According to HISS, the (10-10) surface plane of hexagonal Ti6PtTe2 (P-62m) (6.2 Å thick layer) has a D(E) averaged from about 0.2 eV below to about 0.2 eV above EF of 0.758 states/eV per atom.

According to PBEsol, the (110) surface of Ti2VCN2 (I4/mmm) (8.3 Å film) has a D(E) averaged from about 0.2 eV below to about 0.2 eV above EF of 0.491 states/eV per atom.

According to HSE12s, the (10-10) surface of SrLa2 (P-3m1) (9.8 Å film) (remark: doubtful) has a D(E) averaged from about 0.2 eV below to about 0.2 eV above EF of 1.238 states/eV per atom.

According to HSE06, the (1 0 0) surface plane of tetragonal CaY2O2 (I4/mmm) (3.9 Å thick layer) (remark: doubtful) has a D(E) averaged from about 0.2 eV below to about 0.2 eV above EF of 0.651 states/eV per atom.

According to TASK, a (100)-oriented film of CaScSe2 (thickness ≈ 8 Å, indexed as {110} in the underlying cubic cell) has a D(E) averaged from about 0.2 eV below to about 0.2 eV above EF of 0.339 states/eV per atom.

According to LDA+U, a sheet of MnSeF (P3m1) (2 layers) has a D(E) averaged from about 0.2 eV below to about 0.2 eV above EF of 0.393 states/eV per atom, a spin polarization near EF of 60.09 % and a maximum local spin moment of 4.303 μB.

At the r2SCAN+D4+SOC level, the (0 1 0) surface plane of monoclinic MgCdTe2 (C2/m) (6.3 Å thick layer) (remark: doubtful) shows a D(E) averaged from about 0.2 eV below to about 0.2 eV above EF of 0.227 states/eV per atom.

At the r2SCAN level, the (100) surface of NbMo4 (I4/m) (7.1 Å film) shows a D(E) averaged from about 0.2 eV below to about 0.2 eV above EF of 0.989 states/eV per atom.

At the PBEsol level, the (11-20) surface plane of rhombohedral Ru2CoNi2Al3 (R3m) (10.2 Å thick layer) shows a D(E) averaged from about 0.2 eV below to about 0.2 eV above EF of 0.877 states/eV per atom, a spin polarization near EF of -32.26 % and a maximum local spin moment of 1.778 μB.

According to HISS, the (11-20) surface plane of rhombohedral BaLa2Pt (R-3m) (10.6 Å thick layer) has a D(E) averaged from about 0.2 eV below to about 0.2 eV above EF of 1.263 states/eV per atom.

At the optB88-vdW level, the (100) surface of Pt2Au3Ag2 (C2/m) (9.5 Å film) shows a D(E) averaged from about 0.2 eV below to about 0.2 eV above EF of 0.520 states/eV per atom.

At the optB86b-vdW level, the (1 1 0) surface plane of tetragonal RhPt2Al3 (P4/mmm) (8.2 Å thick layer) shows a D(E) averaged from about 0.2 eV below to about 0.2 eV above EF of 0.359 states/eV per atom.

At the vdW-DF3-opt2 level, the (001) surface of ZrIr (Cmcm) (8.6 Å film) shows a D(E) averaged from about 0.2 eV below to about 0.2 eV above EF of 0.770 states/eV per atom.

At the MS-B86bl level, the (1 0 0) surface plane of tetragonal CaAuAl (P4/nmm) (10.7 Å thick layer) shows a D(E) averaged from about 0.2 eV below to about 0.2 eV above EF of 0.590 states/eV per atom.

According to r2SCAN, a (010)-oriented film of Nb3Mo2Ru (thickness ≈ 14 Å, indexed as {110} in the underlying cubic cell) (remark: doubtful) has a D(E) averaged from about 0.2 eV below to about 0.2 eV above EF of 0.649 states/eV per atom.

According to r2SCAN, the (11-20) surface plane of rhombohedral RuNi2Cu2 (R-3m) (5.1 Å thick layer) has a D(E) averaged from about 0.2 eV below to about 0.2 eV above EF of 1.212 states/eV per atom.